Calculated properties

Formula  Space group  Case  Functional  Remark  E<sub>f</sub> [eV]
Cd7STe6  R3m  neutral Te-on-Cd antisite (site 5 of 7), 42-atom cell, from the pure elements  SevenNet-l3i5+D3(BJ) (machine-learned potential)  -  1.44
β-HCoO<sub>2</sub>  -  neutral H vacancy (VH), 64-atom supercell, elemental reference states  r2SCAN meta-GGA  doubtful: the cell's symmetry or starting geometry may have kept it from a lower structure  1.91
BaLaNO  Pmc2<sub>1</sub>  neutral native N interstitial (N<sub>i</sub>), 32-atom supercell, elemental reference states  PBEsol+D3(BJ)  doubtful: it includes the strain energy of another functional's geometry  -0.35
La<sub>2</sub>Rh<sub>4</sub>AgAs<sub>3</sub>  P-4m2  neutral antisite Ag on the La sublattice (AgLa), 30-atom supercell, elemental reference states  HSE06 hybrid DFT  doubtful: it includes the strain energy of another functional's geometry  3.24